Simulation summary

Ce$_2$PdS$_4$ in Fdd2, orthorhombic by HSE06 => computed lowest direct bandgap 0.38 eV
LaPd$_2$Ag$_3$ in P6/mmm, hexagonal by r²SCAN => N(E$_F$) 0.29 per eV per atom